Cu₃In (space group No. 221), constrained to the Ag₃In lattice | r2SCAN+SOC | calculated E_gap 0.00 eV
Mn₂GaSi (space group No. 65) | PBEsol | cell parameter a 3.736 angstrom | lattice constant b 3.740 angstrom | unit-cell parameter c 6.819 angstrom | calculated density 7.239 g/cc | mean NN distance 2.485 angstrom | avg. distance from Ga to its 12 NNs 2.631 angstrom
CaFe₂Al₃ (space group No. 123) | MS2 | DOS within ~0.2 eV of EF 0.467 states/eV per atom | spin polarization around the Fermi energy -10.02 % | max. atomic spin moment ms 2.132 μ_B
MgCa₂F₆ (space group No. 162) | RPA@r2SCAN | E_f -3.93 eV per atom
ScZr₄ (space group No. 87) | HSE06 | DOS within ~0.4 eV of EF 1.159 states/eV per atom
LaIr2B2C (space group I4/mmm) | LDA | calculated E_gap 0.00 eV
Ga₂AlSb₃ (space group No. 22) | r2SCAN | DOS within ~0.4 eV of EF 0.370 states/eV per atom
YBiO2I2 (space group P4mm) | HSE06+D3(BJ) | lowest zone-center optical phonon frequency (negative if imaginary) 56.68 cm⁻¹
Sc₃In₂GaN₆ (space group No. 164) | PET-OMAD-S (machine-learned potential) | E_f -0.98 eV per atom
Ti3MoCuNi (space group I4/mmm) | HSE06 | DOS within ~0.4 eV of EF 0.782 states/eV per atom
CaMn₂Sn₂ (space group No. 139) | PBEsol | E_f -0.10 eV per atom
Na₂CdSTe (space group No. 8) | DD-PBE0 | calculated E_gap 2.46 eV
V₂Os (space group No. 164) | MS2 | calculated E_gap 0.00 eV
Ag₃H₂F (space group No. 71), at a pressure of 1.5 GPa | PBEsol | lowest zone-center optical phonon frequency (negative if imaginary) -81.72 cm⁻¹
MAX-phase Hf₂SnN | r2SCAN | DOS within ~0.2 eV of EF 0.376 states/eV per atom
body-centered cubic Pt | PET-OMAD-S (machine-learned potential) | total energy with respect to the face-centered cubic phase 111.4 meV/atom